Computed values

PBEsol gives the (010) face of MoNiB2 (P2_1/m) (film thickness 7.6 Å) a density of electronic states g(E) within roughly 0.2 eV on either side of the Fermi level of 0.473 states/eV per atom.
SOGGA gives the (110) face of W4Mo5 (I4/mmm) (film thickness 6.7 Å) a density of electronic states g(E) within roughly 0.2 eV on either side of the Fermi level of 0.899 states/eV per atom.
SOGGA predicts that the (100) face of CoGe2 (C2/m) (film thickness 14.4 Å) has a density of electronic states g(E) within roughly 0.2 eV on either side of the Fermi level of 0.499 states/eV per atom.
LDA gives the (010) face of ZnAl3 (C2/m) (film thickness 4.2 Å) a density of electronic states g(E) within roughly 0.2 eV on either side of the Fermi level of 0.423 states/eV per atom.
r2SCAN gives BaPdCuSb2 (P4/nmm) (remark: doubtful) a density of electronic states g(E) within roughly 0.2 eV on either side of the Fermi level of 0.353 states/eV per atom.
PBEsol gives the (010) face of ordered Ta0.5Nb0.5Mo (Cmm2) (film thickness 11.4 Å) a density of electronic states g(E) within roughly 0.2 eV on either side of the Fermi level of 0.800 states/eV per atom.
v2-sregTM predicts that the (100) face of Ti2Ga5 (P4/mbm) (film thickness 18.1 Å) has a density of electronic states g(E) within roughly 0.2 eV on either side of the Fermi level of 0.736 states/eV per atom.
SG4 predicts that the (110) surface of Zr4TiZn (P4/mmm) (4.4 Å film) has a density of electronic states g(E) within roughly 0.2 eV on either side of the Fermi level of 1.329 states/eV per atom.
PBEsol gives the (110) surface of Ag2Cu7 (Immm) (4.2 Å film) (remark: doubtful) a density of electronic states g(E) within roughly 0.2 eV on either side of the Fermi level of 0.339 states/eV per atom.
BEEF-vdW predicts that the (001) surface of WIr3 (Pmmn) (9.6 Å film) has a density of electronic states g(E) within roughly 0.2 eV on either side of the Fermi level of 1.037 states/eV per atom.
PBEsol gives the (100) surface of Hf4Rh3Zn (I4/mmm) (4.6 Å film) a density of electronic states g(E) within roughly 0.2 eV on either side of the Fermi level of 0.886 states/eV per atom.
MVS gives RhAl2 (P-62m) a density of electronic states g(E) within roughly 0.2 eV on either side of the Fermi level of 0.229 states/eV per atom.
PBEsol predicts that the (11-20) face of NdAl2Ge2 (P-3m1) (film thickness 6.3 Å) has a density of electronic states g(E) within roughly 0.2 eV on either side of the Fermi level of 1.084 states/eV per atom, a spin polarization around the Fermi energy of 72.33 % and a maximum local spin moment of 3.378 Bohr magnetons.
LDA gives CoPtNi2Al4 (P4mm) a density of electronic states g(E) within roughly 0.2 eV on either side of the Fermi level of 0.455 states/eV per atom, a spin polarization around the Fermi energy of 6.79 % and a maximum local spin moment of 0.318 Bohr magnetons.
MS1 predicts that the (110) face of Ti3Rh2Pd (P4/mmm) (film thickness 4.1 Å) has a density of electronic states g(E) within roughly 0.2 eV on either side of the Fermi level of 1.079 states/eV per atom.
r2SCAN gives BaMnPF (P4/nmm) a density of electronic states g(E) within roughly 0.2 eV on either side of the Fermi level of 0.316 states/eV per atom, a spin polarization around the Fermi energy of -51.44 % and a maximum local spin moment of 4.311 Bohr magnetons.